DFT results

Compound	System	Theory	Remark	Result
amorphous SiO2 with a surface OH density of 4.1 nm⁻²	C atom (bonded to 3 H and Al; one of 2 alike) of intact adsorbed AlMe2(OiPr), surface concentration Γ = 0.69 nm⁻²	r2SCAN ΔSCF on r2SCAN+rVV10 geometries	not checked against measurements; one small patch, and a learned potential made the glass; the surface is metastable, as it has a lower form; at best metastable, as a reacted form is lower	chemical shift of the carbon 1s binding energy relative to carbon bound to 3 H and Al in dimethylaluminium isopropoxide vapour -0.63 eV; initial-state part of the C 1s shift (relative to C bonded to 3 H and Al in gaseous AlMe2(OiPr)) 0.13 eV; final-state (screening) part of the C 1s shift (relative to C bonded to 3 H and Al in gaseous AlMe2(OiPr)) -0.76 eV
bare Ru(0001)	C atom (bonded to 3 H and Al, and to Ru of the surface; one of 2 alike) of intact adsorbed AlHMe2, coverage 0.99 per nm²	r2SCAN ΔSCF on r2SCAN+rVV10 geometries	not checked against measurements; at best metastable, as a reacted form is lower	core-level C 1s binding-energy shift (relative to C bonded to 3 H and Al in gaseous AlHMe2, after adding the adsorbate-free surface's work function) -1.26 eV; initial-state part of the C 1s shift (relative to C bonded to 3 H and Al in gaseous AlHMe2, after adding the adsorbate-free surface's work function) 1.66 eV; final-state (screening) part of the C 1s shift (relative to C bonded to 3 H and Al in gaseous AlHMe2, after adding the adsorbate-free surface's work function) -2.92 eV
monoclinic HfO2 (-111) surface after fluorination (18.3 × 10¹⁴ F atoms/cm²)	C atom (bonded to H and 2 C) of intact adsorbed acetylacetone (enol), surface concentration Γ = 0.76 nm⁻²	PBEsol ΔSCF on r2SCAN+rVV10 geometries	not checked against measurements; the surface is metastable, as it has a lower form; a bond of the surface opens	C 1s core-level shift (CLS) referenced to the C with H and 2 C as bonded neighbors in an isolated Hacac molecule 1.71 eV
pristine (0001) facet of α-phase Al2O3	C atom (in C5H7O2; bonded to 3 H and C; one of 2 alike) of reacted acetylacetone (enol) (split into C5H7O2 (on Al) and H (on O)), surface concentration Γ = 0.73 nm⁻²	PBEsol ΔSCF on r2SCAN+rVV10 geometries	not checked against measurements; other products may be lower	C 1s binding energy shift relative to C bonded to 3 H and C in gas-phase Hacac (1.50 Å from its heavy neighbor) -0.56 eV
uncovered (111) face of iridium	C atom (bonded to 3 F, and to Ir of the surface) of intact adsorbed CF3, surface concentration Γ = 0.98 nm⁻²	PBEsol ΔSCF on r2SCAN+rVV10 geometries	not checked against measurements	C 1s BE shift from C with 4 bonded H neighbors in CH4 vapor (WF of the adsorbate-free surface added) 4.05 eV
bare Mo(110)	C atom (bonded to 3 H and C; one of 3 alike) of intact adsorbed AlEt3, coverage 0.89 per nm²	PBEsol ΔSCF on r2SCAN+rVV10 geometries	not checked against measurements; at best metastable, as a reacted form is lower	core-level C 1s binding-energy shift (relative to C bonded to 3 H and C in gaseous AlEt3, after adding the adsorbate-free surface's work function) -1.08 eV